Computed values

When S4Se4Sn2WZr (P-1) is calculated with PBEsol, the polycrystalline transverse sound velocity is 1.884 km/s and the Θ_D (elastic) is 215.7 K.

When Cd2STe3Zn2 (Pmm2) is calculated with PBEsol, the polycrystalline transverse sound velocity is 1.836 km/s and the Θ_D (elastic) is 200.8 K.

We ran PBEsol on Al7GaP8 (P3m1) and found that its polycrystalline transverse sound velocity is 4.174 km/s and its Θ_D (elastic) is 506.5 K.

When Ag2S4ScY (Cmm2) is calculated with PET-MAD-S 1.6 (machine-learned potential), the polycrystalline transverse sound velocity is 2.719 km/s and the Θ_D (elastic) is 329.2 K.

We ran PET-MAD-S 1.6 (machine-learned potential) on Cs4Na4PoTe3 (I4mm) and found that its polycrystalline transverse sound velocity is 1.361 km/s and its Θ_D (elastic) is 131.4 K.

We ran PBEsol on Hg3MgTe4 (P-43m) and found that its polycrystalline transverse sound velocity is 1.361 km/s and its Θ_D (elastic) is 140.1 K.

We ran PBEsol on AlCd3Ga2Sb3Te3 (Cm) and found that its polycrystalline transverse sound velocity is 1.960 km/s and its Θ_D (elastic) is 206.9 K.

We ran MACE-MPA-0 (machine-learned potential) on Bi3CoMn3Ru5 (Imm2) and found that its polycrystalline transverse sound velocity is 2.381 km/s and its Θ_D (elastic) is 317.0 K.

We ran PBEsol on Bi2CaMg5N2 (I4/mmm) and found that its polycrystalline transverse sound velocity is 3.181 km/s and its Θ_D (elastic) is 399.8 K.

When Mo3PtTa4 (Pmmm) is calculated with PBEsol, the polycrystalline transverse sound velocity is 2.544 km/s and the Θ_D (elastic) is 334.7 K.

When Cs3H4RbSe4 (P1) is calculated with MACE-MPA-0 (machine-learned potential) (remark: doubtful: it relaxed to a cell whose proportions differ from the given one's by over 8%), the polycrystalline transverse sound velocity is 1.176 km/s and the Θ_D (elastic) is 123.3 K.

When Co3Hf2In3Zn3Zr (Imm2) is calculated with PET-OMat-S (machine-learned potential), the polycrystalline transverse sound velocity is 1.975 km/s and the Θ_D (elastic) is 260.6 K.

When Al3As2BiGaSb (Cm) is calculated with PBEsol, the polycrystalline transverse sound velocity is 2.497 km/s and the Θ_D (elastic) is 277.9 K.

When AlGaTiZn (Pmmm) is calculated with HSE06, the polycrystalline transverse sound velocity is 3.771 km/s and the Θ_D (elastic) is 502.8 K.

When LiAgIn2Se3S (P1) is calculated with MACE-MPA-0+D3(BJ) (machine-learned potential), the polycrystalline transverse sound velocity is 1.616 km/s and the Θ_D (elastic) is 183.7 K.

When CuMo3 (Cmmm) is calculated with PBEsol, the polycrystalline transverse sound velocity is 2.970 km/s and the Θ_D (elastic) is 407.1 K.

We ran PBEsol on AsGa2InP2 (I-4m2) and found that its polycrystalline transverse sound velocity is 2.947 km/s and its Θ_D (elastic) is 344.8 K.

We ran PET-OMAD-S (machine-learned potential) on O4PtSn (Fdd2) and found that its polycrystalline transverse sound velocity is 3.030 km/s and its Θ_D (elastic) is 448.8 K.

When Ag3Ba2Ca6Zn (I4mm) is calculated with PET-OMAD-S (machine-learned potential), the polycrystalline transverse sound velocity is 1.849 km/s and the Θ_D (elastic) is 192.8 K.

When Lu2S4Sc (Cm) is calculated with SevenNet-l3i5 (machine-learned potential), the polycrystalline transverse sound velocity is 2.395 km/s and the Θ_D (elastic) is 282.7 K.

We ran Stillinger-Weber (force field) on Cd3HgSe6Zn2 (P1) and found that its polycrystalline transverse sound velocity is 2.136 km/s and its Θ_D (elastic) is 239.4 K.

We ran PET-OMAD-S+D3(BJ) (machine-learned potential) on Al2AsNa6P3 (Cm) and found that its polycrystalline transverse sound velocity is 2.581 km/s and its Θ_D (elastic) is 310.4 K.

When BeBi2Cs3K (R3m) is calculated with PET-OMat-S (machine-learned potential), the polycrystalline transverse sound velocity is 1.041 km/s and the Θ_D (elastic) is 92.87 K.

We ran PET-MAD-S 1.6 (machine-learned potential) on Al2Ga2S7Sr2Te (Cm) and found that its polycrystalline transverse sound velocity is 2.461 km/s and its Θ_D (elastic) is 279.3 K.